isolated system of one neutral copper atom and one neutral osmium atom, lowest electronic state found, relative to the separate atoms
functional: scalar-relativistic ωB97M-V
remark: not checked against measurements; lacks spin-orbit coupling, which matters here
interaction energy (1.6 Å apart): 8.532 eV
interaction energy (1.8 Å apart): 2.343 eV
interaction energy (2 Å apart): -0.290 eV
interaction energy (2.2 Å apart): -1.276 eV

dissociative electron attachment to gas-phase HfCl4(PH3) yielding HfCl3(PH3)⁻ + Cl
functional: PBE0-D3(BJ)//ωB97X-D3(BJ)
remark: not checked against measurements; a ground state's spin is unsure
thermochemical threshold energy at 0 K: 3.84 eV

the gas-phase reaction ReO3Me + HF → ReO3F + CH4
functional: transition-state theory on ωB97M(2)//PBE0-D3(BJ)
remark: not checked against measurements; the barrier from the reactants' complex may be much higher
log10 of the rate per molecule in s⁻¹ under 100 Pa of the co-reactant (200 °C): -11.8
log10 of the rate per molecule in s⁻¹ under 100 Pa of the co-reactant (300 °C): -9.2
log10 of the rate per molecule in s⁻¹ under 100 Pa of the co-reactant (400 °C): -7.5

α-quartz SiO2 (space group P3221), interstitial Ir, net spin 0 μB at charge -1 and 1 μB at charge -2, in a metastable form at charge -2
functional: HISS
mass-weighted displacement ΔQ between the charge states (-1/-2): 11.25 amu^½ Å
largest displacement of an atom between the charge states (-1/-2): 0.87 Å

cleavage of the Si–Si bond in the Si cluster model SiH2(SiH3)-SiH3 by aqueous F⁻, 1 further explicit water, etchant at 1 mol/L, associative path
functional: ωB97M-V/SMD//B3LYP-D4
remark: this method missed its lab check; with so few waters the separated reactants lie too high, so the etchant seems too reactive
electronic energy of the reactant complex relative to the separated reactants: -25.3 kJ/mol
electronic energy of the first transition state relative to the separated reactants (Si-F forms): -15.5 kJ/mol
electronic energy of the first intermediate relative to the separated reactants (adduct): -28.9 kJ/mol
electronic energy of the second transition state relative to the separated reactants (Si-Si breaks): 17.9 kJ/mol
electronic energy of the second intermediate relative to the separated reactants (with the bond broken and a new group on the center): 16.3 kJ/mol
electronic energy of the third intermediate relative to the separated reactants (with the bond broken and a new group on the center): 12.6 kJ/mol

α-Al2O3, As at the Al position (AsAl), charge +1, spin 1/2, about C3 symmetry, nucleus: O with 3 Al at 1.89 to 2.02 Å and 1 As at 2.00 Å, 2.0 Å from the atom with the most spin, mean of 3 alike
functional: PBEsol on HSE06 geometries
remark: this charge is never the stable one; the sign means little, as η is near 1
quadrupole coupling eQVzz/h of ¹⁷O: 2.96 MHz

OH-terminated a-MoO3 (4.1 OH/nm²) as a model for molybdenum native oxide, reaction O-H* + Ru(tmm)(CO)3 → O-Ru(CO)3(tmm·H)* (Ru(tmm)(CO)3 = tricarbonyl(trimethylenemethane)ruthenium) at a full inhibitor layer of (dimethylamino)trimethylsilane (bound by SiMe3(NMe2) + H* → SiC3H9* + C2H7N; 2.7 per nm²), 1.46 nm² cell, gas at 10 Pa
functional: transition-state theory on optB88-vdW//r2SCAN+rVV10
remark: not checked against measurements; a higher saddle may lie on the way; a surface atom is drawn up, over an unknown barrier; an unconfirmed saddle; one patch of a glass that a learned potential made; with estimated vibrations
Arrhenius activation energy of the reaction from the adsorbed state (250 °C): 1.48 eV
log10 of the rate constant of the reaction from the adsorbed state in s⁻¹ (250 °C): -1.1
log10 of the reverse rate constant in s⁻¹ (250 °C): 3.5
log10 of the forward rate per site in s⁻¹, ignoring the reverse reaction (250 °C): -8.9

InGaZnO4 in the amorphous state, Ga atom (with a share of the trapped electrons; neighbours O at 1.88, 1.89 and 1.92 Å; nearest metal In at 2.74 Å; 1.74 Å from the defect) at an O vacancy (charge 0; the missing O was bonded to 1 In, 1 Ga and 2 Zn; nearest metals In at 1.7 Å, Ga at 1.7 Å, Zn at 2.4 Å, Zn at 2.8 Å and In at 3.6 Å)
functional: HSE06 ΔSCF on r2SCAN geometries
remark: not checked against measurements; a learned potential made the glass
core-level Ga 2p binding-energy shift (relative to its element's mean in the defect-free film): -0.45 eV

CoO + H⁺ + 2e⁻ channel in the electron ionization of gas-phase Co(O)H
functional: B2GP-PLYP-D3(BJ)//ωB97X-D3(BJ)
remark: not checked against measurements; spin-contaminated
thermochemical threshold energy at 0 K: 16.69 eV

Si (space group Fd-3m, #227), periodically ordered alloy containing 1 C_Si per 16 Si lattice sites, neutral Si15C cell of symmetry F-43m, in shear on (111) along [11-2], other stresses relaxed
functional: HSE06 on r2SCAN geometries
remark: not checked against measurements; a rough estimate, from a coarse k-mesh; earlier instabilities weren't tested
ideal shear strength (estimated at r2SCAN's peak strain): 9.34 GPa

HfSiO4 (space group I41/amd), vacancy of O next to a vacancy of Si, charge -3, spin 1/2, about Cs symmetry, nucleus: Si with 4 O at 1.63 Å, 2.93 Å from the atom with the most spin
functional: DD-PBE0 on HSE06 geometries
net spin on the atom (in its Voronoi cell): 0.009 electrons

Σ5 (210)[001] symmetric tilt grain boundary in bcc Ta
functional: DFT-PBEsol
remark: the same calculation in r2SCAN missed its lab check; may depend on the cell's size
grain boundary energy: 1.489 J/m²

gaseous PbF3⁻, singlet, anion of: lead trifluoride
functional: ωB97X-D3(BJ)
harmonic wavenumber (mode 1 of 6 in ascending order): 137 cm-1
harmonic wavenumber (mode 2 of 6 in ascending order): 141 cm-1
harmonic wavenumber (mode 3 of 6 in ascending order): 157 cm-1
harmonic wavenumber (mode 4 of 6 in ascending order): 426 cm-1
harmonic wavenumber (mode 5 of 6 in ascending order): 427 cm-1
harmonic wavenumber (mode 6 of 6 in ascending order): 463 cm-1

bare Cu(111), reaction [C6H5S]* + Ru(EtCp)2 → EtCp* + [C6H5S]Ru(EtCp) (Ru(EtCp)2 = bis(ethylcyclopentadienyl)ruthenium) at a full inhibitor layer of benzenethiol (bound by PhSH → C6H5S* + ½ H2; 5.4 per nm²), 1.48 nm² cell, gas at 10 Pa
functional: transition-state theory on optB88-vdW//r2SCAN+rVV10
remark: not checked against measurements; a surface atom is drawn up, over an unknown barrier; an inhibitor lifts off the surface, over an unknown barrier; an unconfirmed saddle; with estimated vibrations
log10 of the rate constant of the reaction from the adsorbed state in s⁻¹ (250 °C): -8.7

Cl-for-Si substitution at the (101) twin interface in TiSi2 with the C54 structure, one solute atom per 0.80 nm², with a the shortest axis and c the longest
functional: RPBE
remark: not checked against measurements
Rice-Wang change in the work of separation per solute atom (negative if embrittling) (solute at its most stable site on either fracture surface): -3.70 eV

Cl-covered Ge(110), reaction SiCl2(g) + Cl* → SiCl3* (insertion in a surface bond) at a surface Ge atom, 1.36 nm² cell
functional: transition-state theory on RPBE//r2SCAN+rVV10
remark: not checked against measurements; includes the strain of a crowded layer
log10 of the rate of crossing the barrier in s⁻¹ (from the gas at 1 Torr, per free site, 300 °C): -8.5
log10 of the rate of crossing the barrier in s⁻¹ (from the gas at 1 Torr, per free site, 400 °C): -7.1
log10 of the rate of crossing the barrier in s⁻¹ (from the gas at 1 Torr, per free site, 500 °C): -5.9

gas-phase reaction GeCl3Br → GeCl2Br + Cl
functional: ωB97M(2)//PBE0-D3(BJ)
bond dissociation enthalpy at 298 K: 370.2 kJ/mol

amorphous HfO2 with 6.7 OH per 100 Å² of surface, reaction O-H* + Ru(PhEt)(Et-chd) → O-Ru(Et-chd)(PhEt·H)* (Ru(PhEt)(Et-chd) = (1-ethyl-1,4-cyclohexadiene)(ethylbenzene)ruthenium), 1.19 nm² cell, gas at 10 Pa
functional: transition-state theory on rev-vdW-DF2//r2SCAN+rVV10
remark: this method missed its lab check on sticking probabilities; a lower path may exist; crowded by its periodic images; one patch of a glass that a learned potential made; the product can fall back, so it assumes a further step that takes 1 s; with estimated vibrations
log10 of the net rate per site in s⁻¹, ignoring competing reactions (150 °C): -17.1
log10 of the net rate per site in s⁻¹, ignoring competing reactions (250 °C): -17.0
log10 of the net rate per site in s⁻¹, ignoring competing reactions (350 °C): -16.9
log10 of the net rate per site in s⁻¹, ignoring competing reactions (450 °C): -16.8

pristine Ru(0001), reaction [C7H5O]* + HfCp(NMe2)3 → NMe2* + [C7H5O]Hf(C5H5)(NMe2)2* (HfCp(NMe2)3 = (cyclopentadienyl)tris(dimethylamido)hafnium) at a full inhibitor layer of benzaldehyde (bound by benzaldehyde → C7H5O* + ½ H2; 2.5 per nm²), 1.57 nm² cell
functional: rev-vdW-DF2//r2SCAN+rVV10
remark: not checked against measurements; a surface atom is drawn up, over an unknown barrier
reaction energy (from the separated reactants to the adsorbed products): 1.30 eV

reaction Co(Me-amd)2* → Co(CH3NC(CH3)NCH2)(Me-amd)* + H* on Co(0001), Me-amd: N,N'-dimethylacetamidinate
functional: rev-vdW-DF2
C-H distance in the transition state (breaking bond): 1.49 Å
magnitude of the transition state's imaginary frequency (rigid slab): 934 cm-1
net Bader charge on the adsorbate in the transition state: -0.89 e
zero-point correction to the forward barrier: -0.18 eV

4H-SiC, Ni at the Si position (NiSi), in its lowest form at each charge
functional: DFT-HSE06
remark: not checked against measurements
transition level above the valence band top at a hydrostatic volume change of -1.5% (0/-1): 0.936 eV
transition level above the valence band top at a hydrostatic volume change of +1.5% (0/-1): 0.883 eV
transition level above the valence band top at -2% biaxial strain in the (001) plane (0/-1): 0.970 eV
transition level above the valence band top at -1% strain under uniaxial stress along [100] in the most favourable orientation (0/-1): 0.920 eV
transition level above the valence band top at +1% strain under uniaxial stress along [100] in the most favourable orientation (0/-1): 0.893 eV

Li2MgIn (space group Fm-3m, #225), r2SCAN structure
functional: r2SCAN + Boltzmann transport with a constant relaxation time
remark: this method missed its lab check on Hall coefficients for a constant mean free path
ordinary weak-field Hall coefficient at 295 K (negative if electron-like): 1.01 ×10⁻¹⁰ m³/C

a-InGaZnO (In:Ga:Zn = 2:1:1), Ga atom (bonded to 4 O; 3.01 Å from the defect) at interstitial H (charge -1; as H on metal; nearest metals Zn at 1.7 Å, Zn at 1.7 Å, In at 2.5 Å, Ga at 3.0 Å and Zn at 3.2 Å)
functional: DFT-r2SCAN
remark: such values missed their lab check; a learned potential made the glass; usually not the lowest form at this charge
quadrupole coupling C_Q of ⁷¹Ga: 24.7 MHz
field-gradient asymmetry η: 0.83

a-InGaZnO (In:Ga:Zn = 2:1:3), Ga atom (with a share of the trapped electrons; neighbours O at 1.88, 1.94, 1.95 and 2.14 Å; nearest metal In at 2.80 Å; 1.66 Å from the defect) at an O vacancy (charge 0; the missing O was bonded to 1 In, 1 Ga and 2 Zn; nearest metals Ga at 1.7 Å, In at 1.9 Å, Zn at 2.0 Å, Zn at 2.6 Å and Ga at 2.8 Å)
functional: DFT-r2SCAN
remark: such values missed their lab check; a learned potential made the glass; it may ionize in a larger cell
quadrupole coupling C_Q of ⁷¹Ga: -12.0 MHz
field-gradient asymmetry η: 0.53